- hydrogen-terminated silicon (110) with one hydrogen atom on each outermost silicon atom, O atom (in C5H3F6O2; bonded to H and C; donating an H bond to O) of reacted hexafluoroacetylacetone (enol) (turned into C5H3F6O2 (with H from the slab, on Si)), surface coverage 0.80 nm⁻²: r2SCAN+rVV10 (remark: other products may be lower) bonded O–H distance 0.97 angstrom, bonded O–C distance 1.34 angstrom, r(H···O) as hydrogen-bond donor 2.17 angstrom, perpendicular height above the outermost heavy atom of the adsorbate-free substrate 3.1 angstrom
- OH-terminated MgO(111) with a bridging OH density of 13.1 nm⁻², surface O atom (bonded to H and 3 Mg, and to Hf of the adsorbate; donating 2 H bonds to O; 0.4 Å above the adsorbate-free surface's top heavy atom) beside intact adsorbed Hf(NMe2)4, surface coverage 1.09 nm⁻²: r2SCAN+rVV10 bonded O–H distance 0.97 angstrom, shortest O-Mg bond distance 2.26 angstrom, longest O–Mg bond 2.33 angstrom, O–Hf bond length to the adsorbate 2.37 angstrom, minimum hydrogen–acceptor distance in hydrogen bonds donated to oxygen 2.10 angstrom
- bare monoclinic HfO2(001), O atom (bonded to H and O; donating an H bond to O) of intact adsorbed H2O2, coverage 0.95 per nm²: r2SCAN+rVV10 (remark: the surface is metastable, as it has a lower form; at best metastable, as a reacted form is lower; a bond of the surface opens) bonded O–H distance 1.04 angstrom, interatomic distance between bonded O atoms 1.45 angstrom, r(H···O) as hydrogen-bond donor 1.47 angstrom, perpendicular height above the outermost heavy atom of the adsorbate-free substrate 1.4 angstrom
- a-Si2N2O carrying 1.7 NH2, 3.4 OH and 3.4 NH groups per square nanometre, O atom (in C2HF3O2; bonded to H and C; accepting an H bond from O) of reacted CF3COOH (inserted into a surface Si-N bond), surface coverage 0.85 nm⁻²: r2SCAN+rVV10 (remark: one small patch, and a learned potential made the glass; the surface is metastable, as it has a lower form; other products may be lower) bonded O–H distance 0.97 angstrom, bonded O–C distance 1.40 angstrom, acceptor···H separation in the H bond accepted from O–H 1.83 angstrom, perpendicular height above the outermost heavy atom of the adsorbate-free substrate 0.4 angstrom
- TiO2(001) (anatase, hydroxylated, terminal OH at 4.7 nm⁻²), surface O atom (bonded to H, and to C of the adsorbate; accepting an H bond from O, donating an H bond to O; 1.4 Å above the adsorbate-free surface's top heavy atom) beside reacted butanal (turned into C4H9O2 (with OH from the slab, on Ti)), surface coverage 0.78 nm⁻²: r2SCAN+rVV10 (remark: the real surface's full reconstruction is left out; other products may be lower) bonded O–H distance 0.97 angstrom, O–C bond length to the adsorbate 1.41 angstrom, acceptor···H separation in the H bond accepted from O–H 1.68 angstrom, r(H···O) as hydrogen-bond donor 2.09 angstrom
- hydroxylated rutile SnO2(110), with 4.7 terminal OH and 4.7 bridging OH per nm², surface O atom (bonded to H and Sn, and to Ga of the adsorbate; donating an H bond to O; 0.1 Å above the adsorbate-free surface's top heavy atom) beside the adsorbed product of the step O-GaMe2* + H2O → O-GaMe(OH)* + CH4 (earlier: GaMe3 binds at O-H and loses Me as CH4), coverage 0.78 per nm²: r2SCAN+rVV10 (remark: the product may have lower forms) bonded O–H distance 0.98 angstrom, bonded O–Sn distance 2.10 angstrom, O–Ga bond length to the adsorbate 1.95 angstrom, r(H···O) as hydrogen-bond donor 2.02 angstrom
- bare (010) face of beta-Ga2O3, O atom (in OH; bonded to H, and to 2 Ga of the surface) of the adsorbed product of the step H2O → OH* + H* (H2O dissociates at a bond to H), surface coverage 0.73 nm⁻²: r2SCAN+rVV10 (remark: the surface is metastable, as it has a lower form; the product may have lower forms) bonded O–H distance 0.97 angstrom, shortest adsorbate–surface O–Ga distance 1.89 angstrom, longest O–Ga(surf) bond length 2.01 angstrom, perpendicular height above the outermost heavy atom of the adsorbate-free substrate 1.1 angstrom
- amorphous Ta2O5 with 4.7 OH per nm², surface O atom (bonded to H and Ta, and to Ti of the adsorbate; 1.1 Å below the adsorbate-free surface's top heavy atom) beside the adsorbed product of the step O-Ti(NMe2)3* + H2O → O-Ti(NMe2)2(OH)* + HNMe2 (earlier: Ti(NMe2)4 binds at O-H and loses NMe2 as HNMe2), coverage 0.79 per nm²: r2SCAN+rVV10 (remark: one small patch, and a learned potential made the glass; the surface is metastable, as it has a lower form; the product may have lower forms) bonded O–H distance 0.97 angstrom, bonded O–Ta distance 2.08 angstrom, O–Ti bond length to the adsorbate 2.08 angstrom
- hydroxylated bixbyite In2O3(111) substrate with 3.4 × 10¹⁴ bridging OH groups/cm², surface O atom (bonded to H and In, and to Hf of the adsorbate; 0.5 Å above the adsorbate-free surface's top heavy atom) beside reacted Hf(NMe2)4 (turned into C8H25HfN4 (with H from the slab, on In and O)), surface coverage 0.56 nm⁻²: r2SCAN+rVV10 (remark: other products may be lower) bonded O–H distance 0.96 angstrom, bonded O–In distance 2.26 angstrom, O–Hf bond length to the adsorbate 2.22 angstrom
- hydroxylated monoclinic ZrO2 (001) facet with 7.5 μ-OH groups per nm², surface O atom (bonded to H and 2 Zr, and to Ti of the adsorbate; 0.1 Å above the adsorbate-free surface's top heavy atom) beside the adsorbed product of the step O-H* + Ti(OiPr)4 → O-Ti(OiPr)3* + iPrOH, surface coverage 0.93 nm⁻²: r2SCAN+rVV10 (remark: the product may have lower forms) bonded O–H distance 0.96 angstrom, shortest O-Zr bond distance 2.21 angstrom, longest O–Zr bond 2.34 angstrom, O–Ti bond length to the adsorbate 2.11 angstrom
- clean cubic TaN(100) in a distorted geometry, O atom (bonded to H and C, and to Ta of the surface) of intact adsorbed CF3COOH, surface coverage 0.65 nm⁻²: r2SCAN+rVV10 (remark: the thin slab distorts; the surface is metastable, as it has a lower form) bonded O–H distance 0.97 angstrom, bonded O–C distance 1.52 angstrom, bond length between adsorbate O and surface Ta 2.41 angstrom, perpendicular height above the outermost heavy atom of the adsorbate-free substrate 1.5 angstrom
- hydroxylated bixbyite Y2O3(111) substrate with 3.1 × 10¹⁴ bridging OH groups/cm², surface O atom (bonded to H and Y, and to Al of the adsorbate; 1.0 Å above the adsorbate-free surface's top heavy atom) beside the adsorbed product of the step O-H* + AlMe3 → O-AlMe2* + CH4, surface coverage 0.52 nm⁻²: r2SCAN+rVV10 (remark: the product may have lower forms) bonded O–H distance 0.96 angstrom, bonded O–Y distance 2.33 angstrom, O–Al bond length to the adsorbate 1.85 angstrom